First-principles data

| formula | symmetry | theory | result |
|---|---|---|---|
| InSn4Te5 | R-3m | r²SCAN+rVV10 | nearest neighbours (Sn–Te) 3.12 Å; nearest neighbours (In–Te) 3.14 Å |
| ScNiRuAl | F-43m | r2SCAN | nearest neighbours (Ni–Al) 2.64 Å; nearest neighbours (Sc–Ni) 2.64 Å; nearest neighbours (Sc–Ru) 2.64 Å |
| CaNi5Ga7 | Imm2 | r2SCAN | nearest neighbours (Ni–Ga) 2.41 Å; nearest neighbours (Ga–Ga) 2.58 Å; nearest neighbours (Ca–Ga) 2.82 Å |
| HfFeH3 | Cmcm | r2SCAN | nearest neighbours (Fe–H) 1.58 Å; nearest neighbours (Hf–H) 2.14 Å |